Computed values

We ran optB88-vdW//rev-vdW-DF2 on N2 adsorbed on Al-terminated theta-CuAl2(001) (remark: the same calculation in rev-vdW-DF2 missed its lab check on binding energies; the surface itself rearranges) and found that its adsorption Gibbs free energy ΔG_ads(T, p) at T = 200 °C and p = 10 Pa, harmonic approximation is 0.59 eV, its adsorption Gibbs free energy ΔG_ads(T, p) at T = 300 °C and p = 10 Pa, harmonic approximation is 0.84 eV and its adsorption Gibbs free energy ΔG_ads(T, p) at T = 400 °C and p = 10 Pa, harmonic approximation is 1.09 eV. When one Ru atom in Cu(111) (substitutional site, top surface layer) is calculated with RPBE on rescaled rev-vdW-DF2 geometries (remark: the same calculation in rev-vdW-DF2 missed its lab check on pure metals), the E_f(Ru_Cu) with respect to solid Ru and Cu is 1.34 eV and the ΔE_seg (this site minus the equivalent site at 4.1 Å depth) is 0.41 eV. When Ni(CO)2 adsorbed on Al/Ni-terminated NiAl(110) is calculated with r2SCAN+rVV10//rev-vdW-DF2 (remark: the same calculation in rev-vdW-DF2 missed its lab check), the reaction energy to form it from solid nickel and gaseous CH4, H2O and H2 is 3.57 eV. When S on O's site next to Sr on Hf's site in monoclinic HfO2 (space group P21/c) (charge +4, at a 3-fold site of O, C1 symmetry, atom: the defect's S, with 3 O, 3 Hf and 1 Sr as neighbours) is calculated with r²SCAN, the on-site force constant along the stiffest axis (all other atoms fixed) is 50.2 eV/Å², the on-site force constant along the intermediate principal axis (all other atoms fixed) is 44.7 eV/Å² and the on-site force constant along the softest direction (all other atoms fixed) is 36.8 eV/Å². We ran rev-vdW-DF2 on ZnCl2* on Ru(0001) (remark: this method missed its lab check; some starts fell apart, so it may be short-lived) and found that its E_ads (negative if bound) is -1.94 eV and its formation energy E_f with respect to solid zinc and gaseous HCl and H2 is -2.73 eV. We ran r²SCAN on one H atom captured by the Pt monovacancy in PtAl2 (platinum dialuminide) (space group Fm-3m) (H next to 2 Al) and found that its energy quantum of the softest of the three localised hydrogen vibrations with the host held fixed is 44 meV, its second-lowest of the three local vibrational mode energies of H (host atoms fixed) is 127 meV and its highest H vibrational frequency ħω in the rigid-lattice approximation is 143 meV. We ran RPBE ΔSCF on r2SCAN+rVV10 geometries on a C atom (bonded to 3 H and Hf, and to 3 Mo of the surface) of intact adsorbed HfCp2Me2 on clean Mo(110) (coverage 0.89 per nm²) (remark: its lab check passed, but had no case like this; partly dissociated, with a bond stretched by over 18%; at best metastable, as a reacted form is lower) and found that its C 1s core-level binding energy relative to E_F (calibrated against one experimental peak) is 284.93 eV. We ran r²SCAN on an In atom (bonded to 5 O; 2.72 Å from the defect) at interstitial H (charge +1; as a hydroxyl; nearest metals Zn at 2.3 Å, In at 2.5 Å, Zn at 2.6 Å, In at 2.7 Å and Zn at 3.2 Å) in In-Ga-Zn oxide (amorphous, 1:1:2 metal atomic ratio) (remark: not checked against measurements; a learned potential made the glass; without the cell's charged background, about 0.2 eV higher per unit of positive charge; with the core hole its sign may differ) and found that its initial-state chemical shift of the In 1s binding energy from its mean in the defect-free film is -0.32 eV and its defect-induced initial-state shift in the In 1s binding energy of the same atom is 0.18 eV. We ran transition-state theory on rev-vdW-DF2//r2SCAN+rVV10 on the reaction MoCl5 → MoCl4* + Cl* at a full inhibitor layer of butanethiol (bound by BuSH → C4H9S* + H*; 0.7 per nm²) on dried amorphous SiO2, with strained, exposed Si and 1.4 free OH per nm² (1.45 nm² cell, gas at 10 Pa) (remark: not checked against measurements; one patch of a glass that a learned potential made; the slab has a lower form; with estimated vibrations) and found that its k_B T² d ln k/dT for the reaction from the adsorbed state at 400 °C is 0.95 eV, its log10 k_fwd (k_fwd in s⁻¹, adsorbed reactant) at 400 °C is 6.1, its log10 of the back-reaction rate constant in s⁻¹ at 400 °C is 3.1 and its log10 of the forward rate per site in s⁻¹ at 400 °C, ignoring the reverse reaction is -3.4. We ran PBEsol on (Zn, Ti)-codoped w-GaN with Zn on 16.7% and Ti on 16.7% of cation sites ((0001) film at -2% biaxial strain, one quasi-random Ga32Zn8Ti8N48 cell, single domain) (remark: not checked against measurements) and found that its elastic stiffness constant C11 is 319 GPa, its elastic stiffness constant C12 is 154 GPa, its elastic stiffness constant C13 is 119 GPa, its elastic stiffness constant C33 is 347 GPa and its elastic stiffness constant C44 is 69 GPa. We ran rev-vdW-DF2//PBE0-D3(BJ) on the gas-phase reaction SiI3OH → SiI2OH + I (remark: not checked against measurements) and found that its reaction enthalpy at 298 K is 267.9 kJ mol⁻¹. We ran LAK on r2SCAN geometries on a Zn atom (bonded to 4 O; 3.61 Å from the defect) at interstitial H (charge +1; as a hydroxyl; nearest metals Zn at 2.5 Å, In at 2.6 Å, In at 2.6 Å, In at 2.7 Å and Ga at 2.9 Å) in amorphous InGaZnO4 of low density (5.53 g/cm³) (remark: such values missed their lab check; a learned potential made the glass) and found that its ⁶⁷Zn quadrupolar coupling constant C_Q is 21.2 MHz. When SiF2N(CH3)2* → N(CH3)2* + SiF2* on Si-terminated RhSi(011) (MnP-type, b < a < c) is calculated with rev-vdW-DF2 (remark: this method missed its lab check), the intrinsic activation energy of the surface step, from the adsorbed reactant is 0.51 eV. When the recoil ejection of Si from the surface of clean Si(100) surface with the p(2×2) buckled-dimer reconstruction (kick 25° from the outward normal at a random open azimuth to the Si atom, which has 3 Si-Si bonds to the surface and is outermost, 1.18 nm² cell at 0 K, one trajectory after a recoil of 9.555 eV) is calculated with r2SCAN molecular dynamics, the magnetic moment from the spin density inside the Si's atomic spheres at a simulation time of 79.77 fs is 0.48 μ_B and the magnetic moment from the spin density inside the Si's atomic spheres at a simulation time of 104.48 fs is 0.54 μ_B. We ran CCSD(T)//ωB97X-D3(BJ) on the electron-induced loss of a singly charged iodine cation from gas-phase RhI4 leaving neutral RhI3 and 2 free electrons (remark: not checked against measurements; includes a large, rough spin-orbit shift; a ground state's spin is unsure) and found that its thermochemical threshold E_th(0 K) is 11.58 eV. When the gas-phase dissociation CF3C≡CH → CF2CCH + F (parent molecule: 3,3,3-trifluoropropyne) is calculated with PBE0-D3(BJ)//ωB97X-D3(BJ) (remark: not checked against measurements), the bond cleavage energy at 0 K is 4.71 eV. When one sodium atom on an unsupported 1H-MoSe2 monolayer with a pair of selenium vacancies stacked directly above one another in the two faces (where it lands, in a periodic sheet of 79 atoms) is calculated with r2SCAN+rVV10, the absolute HOMO level on the vacuum scale, atom side is -4.54 eV and the E_LUMO vs. vacuum level on the side with the atom is -3.94 eV. We ran LDA on antipolar Pbca HfO2 co-doped with 6.25% La and 3.12% Ce on the cation sublattice and charge-compensated by 1.56% vacancies on the O sublattice (stress-free, one quasi-random Hf29La2CeO63 cell) (remark: not checked against measurements) and found that its minimum pseudocubic lattice parameter is 4.993 Å, its median of the three pseudocubic lattice parameters is 5.069 Å and its longest pseudocubic lattice constant is 5.208 Å. When CH3CHCH(ads) → CH2CHCH(ads) + H(ads) on C54-TiSi2(131) (Si/Ti termination, a < b < c) is calculated with harmonic transition-state theory on RPBE//rev-vdW-DF2, the log₁₀ of the forward rate constant k_f (s⁻¹) at 200 °C is 10.0, the log₁₀ of the forward rate constant k_f (s⁻¹) at 300 °C is 10.5, the log₁₀ of the forward rate constant k_f (s⁻¹) at 400 °C is 10.9 and the lg(k_rev/s⁻¹) at 300 °C, site-normalised, unit coverages is 10.5. When NiGa5 (space group I4/mcm) (r2SCAN structure) is calculated with LAK + Boltzmann transport with a constant mean free path (remark: not checked against measurements), the three-axis-averaged transverse orbital Δρ/ρ(0) at Bℓ = 100 T nm (ℓ the mean free path) is 4.2 %, the three-axis-averaged transverse orbital Δρ/ρ(0) at Bℓ = 1000 T nm (ℓ the mean free path) is 110 %, the orbital LMR at B × MFP = 100 T nm (mean of three axes) is 2.3 % and the orbital LMR at B × MFP = 1000 T nm (mean of three axes) is 34 %. When interstitial He at the intrinsic stacking fault on (111) in AlSb (space group F-43m) (charge 0) is calculated with r2SCAN (VASP) (remark: not checked against measurements), the E_seg at the most favorable fault site, negative for attraction to the fault is -0.131 eV. When an O atom (bonded to 2 Si at 1.57 to 1.81 Å with an angle of 158°; 2.2 Å from the defect's centre; 2.1 Å into the amorphous SiO2 from the interface) at interstitial H (charge -1; 3.8 Å into the amorphous SiO2 from the interface) in a stack of structural model 2 of SiO2 on (001)-oriented Si is calculated with HSE06 (remark: one small model of the interface), the IAO partial charge on O in the ground state is -0.93 e. When the surface reaction Si3H8_ads → SiH3SiH2SiH2_ads + H_ads on NiSi(111), Ni/Si termination is calculated with RPBE//rev-vdW-DF2, the transition-state energy referenced to the vapour-phase reactant is 0.38 eV. When a Ga atom (neighbours O at 1.83, 1.86 and 1.89 Å; H at 1.62 Å; nearest metal Ga at 2.81 Å; 1.62 Å from the defect) at an O vacancy holding one H (charge -1; as H on metal; the missing O was bonded to 2 In, 1 Ga and 1 Zn; nearest metals In at 1.5 Å, In at 1.8 Å, In at 2.6 Å, In at 2.8 Å and Ga at 3.4 Å) in In-Ga-Zn oxide (amorphous, 2:3:1 metal atomic ratio) is calculated with r²SCAN (remark: such values missed their lab check; a learned potential made the glass; metals trap two of the electrons, and in HSE06 such forms are almost never as stable as charge +1), the quadrupole interaction constant C_Q of the ⁷¹Ga nucleus is 15.2 MHz and the asymmetry parameter η of the electric field gradient tensor is 0.76.